DFT results

* C₄MoZr₃ (#139): HSE near-Fermi-level density of states (DOS, window half-width ≈ 0.2 eV) 0.284 states/eV per atom, modulus of rigidity (Hill average) 195.7 GPa, Young's modulus (Voigt–Reuss–Hill average) 471.9 GPa, single-crystal elastic constant C11 566.0 GPa, single-crystal elastic constant C12 115.4 GPa, single-crystal elastic constant C13 122.0 GPa
* CoFe₄Ga₅ (#123): GGA-PBEsol near-Fermi-level density of states (DOS, window half-width ≈ 0.2 eV) 0.971 states/eV per atom, degree of spin polarisation around E_F -67.52 %, maximum site-projected spin moment 0.741 μ_B, MCA energy density (+ easy axis, − easy plane) -0.081 MJ/m³, orbital moment of the most magnetic element 0.035 μ_B
* Al₂CuRu (#123): optB86b-vdW+SOC near-Fermi-level density of states (DOS, window half-width ≈ 0.2 eV) 0.300 states/eV per atom
* Cr7Ga3 (C2/m), +4.5% uniaxial strain along [010]: TASK near-Fermi-level density of states (DOS, window half-width ≈ 0.2 eV) 1.119 states/eV per atom, degree of spin polarisation around E_F 36.21 %, maximum site-projected spin moment 3.249 μ_B
* Ir₇Zr (#225): LDA near-Fermi-level density of states (DOS, window half-width ≈ 0.2 eV) 0.706 states/eV per atom, modulus of rigidity (Hill average) 211.5 GPa, Young's modulus (Voigt–Reuss–Hill average) 530.1 GPa, single-crystal elastic constant C11 560.0 GPa, single-crystal elastic constant C12 256.9 GPa, single-crystal elastic constant C44 264.5 GPa
* SrFe2Se6 (P-31m), at 1.5 GPa: MS0 near-Fermi-level density of states (DOS, window half-width ≈ 0.2 eV) 0.446 states/eV per atom, degree of spin polarisation around E_F -26.53 %, maximum site-projected spin moment 1.724 μ_B
* Bi₂CdSn (#225), pressurized to 6 GPa: r²SCAN near-Fermi-level density of states (DOS, window half-width ≈ 0.2 eV) 0.523 states/eV per atom, mean Fermi velocity ⟨v_F⟩ 9.464 10⁵ m/s
* Ni₅V (#65): AM05 near-Fermi-level density of states (DOS, window half-width ≈ 0.2 eV) 1.103 states/eV per atom
* Fe₃MnNiPt (#25), pressurized to 5 GPa: HSE near-Fermi-level density of states (DOS, window half-width ≈ 0.2 eV) 0.280 states/eV per atom, degree of spin polarisation around E_F -29.92 %, maximum site-projected spin moment 3.672 μ_B
* Co₇Cr (#123), +3% equibiaxial strain in (001): TASK near-Fermi-level density of states (DOS, window half-width ≈ 0.2 eV) 1.035 states/eV per atom, degree of spin polarisation around E_F -35.92 %, maximum site-projected spin moment 2.798 μ_B
* HfNiSi₄Ta₂ (#25), pressurized to 3 GPa: SCAN+rVV10 near-Fermi-level density of states (DOS, window half-width ≈ 0.2 eV) 0.321 states/eV per atom
* W2C (P-31m), +1.6% uniaxial strain along [0001], other dimensions held: TASK near-Fermi-level density of states (DOS, window half-width ≈ 0.2 eV) 0.538 states/eV per atom
* IrRuY (#74), -1.2% equibiaxial strain in (001): r²SCAN (remark: doubtful: the average over energy may be far from the value at the Fermi level itself, and can even change the other way) near-Fermi-level density of states (DOS, window half-width ≈ 0.2 eV) 0.906 states/eV per atom
* Lu2ZrTaN4 (P2/m): GGA-PBEsol near-Fermi-level density of states (DOS, window half-width ≈ 0.2 eV) 0.283 states/eV per atom
* Ge₃La₄Si (#8): GGA-PBEsol near-Fermi-level density of states (DOS, window half-width ≈ 0.2 eV) 0.876 states/eV per atom, modulus of rigidity (Hill average) 39.79 GPa, Young's modulus (Voigt–Reuss–Hill average) 100.0 GPa, polycrystalline Poisson's ratio ν (Hill average) 0.257, longitudinal wave velocity of the polycrystalline aggregate 4.332 km s⁻¹, polycrystalline transverse sound velocity 2.477 km s⁻¹
* MgCu2-type HfMo₂: r²SCAN near-Fermi-level density of states (DOS, window half-width ≈ 0.2 eV) 0.490 states/eV per atom
* Al3Cu7 (Cm), on the lattice of Ni3Cu7: LDA near-Fermi-level density of states (DOS, window half-width ≈ 0.2 eV) 0.284 states/eV per atom
* Ir₃Si₄ (#12): vdW-DF2 near-Fermi-level density of states (DOS, window half-width ≈ 0.2 eV) 0.383 states/eV per atom
* CuPd₆Sb₂ (#189): LDA (remark: doubtful) near-Fermi-level density of states (DOS, window half-width ≈ 0.2 eV) 0.530 states/eV per atom
* VReSe2Te2 (P-6m2): rev-vdW-DF2 near-Fermi-level density of states (DOS, window half-width ≈ 0.2 eV) 0.610 states/eV per atom, degree of spin polarisation around E_F -24.00 %, maximum site-projected spin moment 0.773 μ_B
* Co₂HfNiSi₅ (#156): WC near-Fermi-level density of states (DOS, window half-width ≈ 0.2 eV) 0.388 states/eV per atom
* CrB-type BNb (#63), uniaxially strained by +2% along [100]: MN15-L near-Fermi-level density of states (DOS, window half-width ≈ 0.2 eV) 0.233 states/eV per atom, mean Fermi velocity ⟨v_F⟩ 5.999 10⁵ m/s
* CoPt₂Sc₃ (#123): GGA-PBEsol near-Fermi-level density of states (DOS, window half-width ≈ 0.2 eV) 0.592 states/eV per atom, degree of spin polarisation around E_F -3.64 %, maximum site-projected spin moment 0.594 μ_B
* AgCu₄Pt₃ (#25), uniaxially strained by -1% along [010]: optB88-vdW near-Fermi-level density of states (DOS, window half-width ≈ 0.2 eV) 0.471 states/eV per atom